Within r2SCAN meta-GGA, the hafnium nickel phosphide HfNiP (space group P$\bar{6}$m2, no. 187) ((0001) plane strained biaxially by -2.4%) is found to have a strain component in the direction normal to (0001) of 2.146 %. CoIr$_3$Sb$_4$Te$_4$ (space group R3, no. 146) ((0001) plane strained biaxially by -2.4%) was studied in HSE06 hybrid DFT, where its strain component in the direction normal to (0001) equals 1.481 %. AsBeCs$_2$PRb$_2$ (space group R3m, no. 160) ((0001) plane strained biaxially by +2.25%) was studied in r2SCAN meta-GGA, where its strain component in the direction normal to (0001) equals -0.933 %. AlCdSbSe (space group R3m, no. 160) ((0001) plane strained biaxially by -2.4%) was studied in r2SCAN meta-GGA, where its strain component in the direction normal to (0001) equals 1.574 %. the chromium molybdenum vanadium nitride Cr$_2$MoVN$_4$ (space group P3m1, no. 156) ((0001) plane strained biaxially by +0.8%) was studied in r2SCAN meta-GGA, where its strain component in the direction normal to (0001) equals -0.366 %. Within r2SCAN+rVV10, Ge$_2$PbSnTe$_6$ (space group P312, no. 149) ((0001) plane strained biaxially by -0.5%) is found to have a strain component in the direction normal to (0001) of 0.179 %. Within r2SCAN meta-GGA, In2Al5As4P3 (space group R3m) (+0.5% biaxial strain in the (0001) plane) is found to have a strain component in the direction normal to (0001) of -0.255 %. C$_4$SiTiW$_2$ (space group P3m1, no. 156) ((0001) plane strained biaxially by +2%) was studied in r2SCAN meta-GGA, where its strain component in the direction normal to (0001) equals -1.855 %. HfSn4S6Se4 (space group P3m1) (+0.75% biaxial strain in the (0001) plane) was studied in r2SCAN+D3(BJ), where its strain component in the direction normal to (0001) equals -0.530 %. Within r2SCAN meta-GGA, In$_4$N$_4$SZn (space group R3m, no. 160) ((0001) plane strained biaxially by -2%) is found to have a strain component in the direction normal to (0001) of 1.365 %. Within r2SCAN meta-GGA, ordered In0.2Ga0.2Al0.6N (space group R3m) (+3% biaxial strain in the (0001) plane) is found to have a strain component in the direction normal to (0001) of -1.205 %. In2AlN3 (space group P-3m1) (-1.6% biaxial strain in the (0001) plane) was studied in r2SCAN meta-GGA, where its strain component in the direction normal to (0001) equals 0.690 %. Ba2SrMn2O8 (space group R-3m) (+1.5% biaxial strain in the (0001) plane) was studied in HSE06 hybrid DFT, where its strain component in the direction normal to (0001) equals -1.037 %. LaAuO2 (space group R-3m) (+1.5% biaxial strain in the (0001) plane) was studied in HSE06 hybrid DFT, where its strain component in the direction normal to (0001) equals -1.072 %. Cd$_3$Mg$_3$Se$_2$Te$_4$ (space group P3m1, no. 156) ((0001) plane strained biaxially by -0.5%) was studied in r2SCAN meta-GGA, where its strain component in the direction normal to (0001) equals 0.414 %. ordered MoS$_{0.5}$Te$_{1.5}$ (space group P$\bar{3}$m1, no. 164) ((0001) plane strained biaxially by -1%) was studied in r2SCAN+rVV10, where its strain component in the direction normal to (0001) equals 0.512 %. Within HSE06 hybrid DFT, Ir$_4$P$_4$STe$_3$ (space group R3, no. 146) ((0001) plane strained biaxially by -3%) is found to have a strain component in the direction normal to (0001) of 2.217 %. Within r2SCAN meta-GGA, WC-type molybdenum phosphide ((0001) plane strained biaxially by +1.5%) is found to have a strain component in the direction normal to (0001) of -0.858 %. BaHfP2O8 (space group P-3m1) (-1.5% biaxial strain in the (0001) plane) was studied in r2SCAN meta-GGA, where its strain component in the direction normal to (0001) equals 1.220 %. 2H-tantalum disulfide ((0001) plane strained biaxially by +3%) was studied in r2SCAN+D3(BJ), where its strain component in the direction normal to (0001) equals -0.883 %. hexagonal chromium disilicide ((0001) plane strained biaxially by -1%) was studied in r2SCAN meta-GGA, where its strain component in the direction normal to (0001) equals 0.502 %. the mercury scandium gold silicide HgScAu$_2$Si$_2$ (space group P$\bar{6}$m2, no. 187) ((0001) plane strained biaxially by +3%) was studied in r2SCAN meta-GGA, where its strain component in the direction normal to (0001) equals -2.882 %. Within r2SCAN meta-GGA, Ga$_3$InP$_2$Sb$_2$ (space group P3m1, no. 156) ((0001) plane strained biaxially by -1.5%) is found to have a strain component in the direction normal to (0001) of 0.612 %. BaSeSO6 (space group R3) (+1.6% biaxial strain in the (0001) plane) was studied in HSE06+D3, where its strain component in the direction normal to (0001) equals -0.180 %. Within r2SCAN meta-GGA, VNbMoP3 (space group R3) (-0.8% biaxial strain in the (0001) plane) is found to have a strain component in the direction normal to (0001) of 0.608 %. AsGa$_2$N (space group P3m1, no. 156) ((0001) plane strained biaxially by -0.5%) was studied in r2SCAN meta-GGA, where its strain component in the direction normal to (0001) equals 0.232 %. Within HSE06 hybrid DFT, Al$_2$Ga$_3$P$_2$Sb$_3$ (space group R3m, no. 160) ((0001) plane strained biaxially by +0.5%) is found to have a strain component in the direction normal to (0001) of -0.225 %. Within r2SCAN+D3(BJ), vanadium disulfide (space group R$\bar{3}$m, no. 166) ((0001) plane strained biaxially by -1.6%) is found to have a strain component in the direction normal to (0001) of 1.347 %. Within HSE06 hybrid DFT, the rubidium lithium tin chloride RbLiSnCl$_6$ (space group P312, no. 149) ((0001) plane strained biaxially by +1.6%) is found to have a strain component in the direction normal to (0001) of -1.538 %. AlCNSi (space group P3m1, no. 156) ((0001) plane strained biaxially by +1.2%) was studied in r2SCAN meta-GGA, where its strain component in the direction normal to (0001) equals -0.424 %. Within r2SCAN+D3(BJ), CdI2-type hafnium disulfide ((0001) plane strained biaxially by +0.5%) is found to have a strain component in the direction normal to (0001) of -0.207 %. Within r2SCAN meta-GGA, intermetallic Ni$_2$PtAg$_3$Bi$_6$ (space group R$\bar{3}$, no. 148) ((0001) plane strained biaxially by -1%) is found to have a strain component in the direction normal to (0001) of 1.188 %.